I41/a ZrGeO4(001) on Fm-3m SrSe(100) by r²SCAN+rVV10 → ideal work of separation 0.54 J/m^2, shortest nearest-neighbour distance across the interface 2.45 angstrom, interface dipole Δ 0.75 eV